DFT results

According to DFT (PBE), a 2D sheet of Fe2PCl (remark: doubtful) has a workfunction of 5.53 eV. According to DFT (PBEsol), Sn3Pb2BaO9 (space group P4/mmm, tetragonal) has a lattice parameter along the a axis of 4.093 Å, a unit-cell parameter c of 12.27 Å, a ρ_calc of 8.499 g cm⁻³, a mean nearest-neighbor separation of 2.211 Å, a d_min(O–first shell) of 2.032 Å and a longest O–neighbour distance in the first coordination sphere of 2.069 Å. According to RPBE, PtNiSi2 (space group Pmc21) (-1.5% biaxial strain in the (001) plane) has a density of states at the Fermi energy of 0.234 states/eV per atom. At the GLLB-SC level, TiSiC2 (space group P3m1, trigonal) shows a harmonic average of the effective mass of holes over crystal directions of 0.724 m0.